First-principles data

At the BLYP level, chalcopyrite magnesium silicon phosphide shows a formation energy of -0.54 eV/atom.
According to r2SCAN+D3, orthorhombic dicobalt silicide has a formation energy of -0.36 eV/atom. Measurements on it find a formation enthalpy of -27.6 kcal/mol (298 K, listed as formation energy).